Calculated properties

We ran PBE on GeSi3 (P3m1, no. 156) (-1.5% [0001] uniaxial strain) and found that its calculated VBM–CBM gap is 0.4 eV.
As measured, NbIr (phase not stated) has a band gap of 0 eV (a metal, no gap). We ran PBEsol on NbIr (Pmma) and found that its calculated VBM–CBM gap is 0.0 eV.